Computed values

formula & symmetry & theory & mean electron mass [m_e] \\
\hline
AuAlS2 & I-42d & PBEsol+SOC & 0.15 \\
ScSb2SeS3Br & Cm & GGA-PBEsol & 0.57 \\